Simulation summary

We ran r²SCAN on tetragonal Y4Ge2N [I4/mmm, no. 139] and found that its bulk elastic modulus is 89 GPa.